Simulation summary

Compound; Symmetry; Theory; Remark; E_f [eV atom⁻¹]
Zr3GeO8; Pmmm; PBEsol; -; -2.99
iridium nickel silicide (IrNi3Si8); P4/mmm; PW91; doubtful: it includes the strain energy of another functional's geometry; -0.38
nickel zinc indium phosphide (NiZnInP); P3m1; LDA; doubtful: it includes the strain energy of another functional's geometry; -0.13
ordered Ga2Se0.5Te2.5; R-3m; r2SCAN+rVV10; doubtful: it includes the strain energy of another functional's geometry; -0.23
niobium phosphide (NbP); P-6m2; PBEsol; doubtful; -1.10
Ti3HfCN3; R3m; PBEsol; -; -1.66
NaCaLaBr6; P312; PBE; -; -2.00
Ta3Ti2C3Si2; R3m; PBEsol; -; -0.65